Computed values

With PBE, we obtain for CoAgAl2 in P4/mmm (remark: doubtful: it includes the strain energy of another functional's geometry) an energy of formation of -0.30 eV per atom. With PBEsol, we obtain for HfSiO4 in I-4m2 an energy of formation of -3.06 eV per atom. Measurements on HfSiO4 (hafnon (zircon structure), I41/amd) find a formation enthalpy of -2050.6 kJ/mol (298 K, drop solution calorimetry). With PBE, we obtain for Ba3HfSn2O9 in P4/mmm (at 3 GPa) a mean electron mass of 0.25 electron masses. With PBE, we obtain for GaAlN2 in Pmn21 a volume of 11.4 Å³ per atom. Calculations on an atomically thin sheet of SnSe (using the GeSe cell parameters) with PBE yield an ionization potential of 4.02 eV. With PBEsol, we obtain for TaZr2NbO8 in P-4m2 (external pressure of 2.5 GPa) a lattice constant a of 3.550 Å, a lattice constant c of 10.04 Å, a density of 7.665 g/cm³, a mean distance to the nearest neighbour of 2.062 Å, a shortest distance from Zr to its first shell of neighbours of 2.064 Å and a longest distance from Zr to its first shell of neighbours of 2.345 Å. With PET-OMAD-S (machine-learned potential), we obtain for PtAuSn8 in C222 a volume of 24.1 Å³ per atom. With PBE, we obtain for Y2Cl3 in C2/m (+1.2% biaxial strain in the (001) plane) (remark: doubtful) a hole mass (harmonic mean over directions) of 3.485 m_e. Calculations on CdSnN2 in P-4m2 (using the ZnSnN2 cell parameters) with PBE yield a mean distance to the nearest neighbour of 2.053 Å and a mean distance from the Cd site to its 4 nearest neighbours of 2.150 Å. Calculations on HfPdSe2Te2 in Pm with PBE+D3(BJ) yield an energy of formation of -0.62 eV per atom. With PBE, we obtain for an atomically thin sheet of ZrTe2 (biaxial strain ε_∥ = +6%) an electron affinity of 4.85 eV. With PBE, we obtain for Zn3SSeTe in Cm (-2.4% uniaxial strain along [010], other dimensions held) a mean distance to the nearest neighbour of 2.417 Å, a shortest distance from Zn to its first shell of neighbours of 2.350 Å and a longest distance from Zn to its first shell of neighbours of 2.640 Å.